First-principles data

- Fe3Ni2Cu3 (P4/mmm): DFT (r2SCAN) ΔH<sub>f</sub> -0.02 eV/atom